Computed values

1. K2LiIrH6 (space group P-3m1): r2SCAN meta-GGA effective mass of electrons in the (001) plane 0.89 m_e, electron effective mass along the c axis 0.78 m_e
2. Al1 Cr5 V6 (space group Immm, no. 71): r2SCAN meta-GGA elastic stiffness C11 204 GPa, elastic stiffness C12 75.1 GPa, elastic stiffness C13 103 GPa, elastic stiffness C22 230 GPa, elastic stiffness C23 69.9 GPa, elastic stiffness C33 208 GPa